First-principles data

Zr12Co6In (Im-3) by r2SCAN → Re(ε) at 633 nm 2.3, optical dielectric constant (imaginary part, 633 nm) 23
BaSrPd3P3 (Immm) by r2SCAN → Re(ε) at 633 nm 1.9, optical dielectric constant (imaginary part, 633 nm) 9.0
NbCr2Ni9 (P4/mmm) by r2SCAN → Re(ε) at 633 nm 1.5, optical dielectric constant (imaginary part, 633 nm) 41
TmCuPb (P6_3mc) by r2SCAN → Re(ε) at 633 nm 15, optical dielectric constant (imaginary part, 633 nm) 36
Cu3SF2 (Imm2) by r2SCAN → Re(ε) at 633 nm 4.2, optical dielectric constant (imaginary part, 633 nm) 3.3
Sr2Ag4ZnGa3 (P-4m2) by r2SCAN → Re(ε) at 633 nm -16, optical dielectric constant (imaginary part, 633 nm) 13
LaMg4Ag (P-62m) by r2SCAN → Re(ε) at 633 nm -12, optical dielectric constant (imaginary part, 633 nm) 17
Ca2AgAu2 (Immm) by r2SCAN → Re(ε) at 633 nm -11, optical dielectric constant (imaginary part, 633 nm) 8.3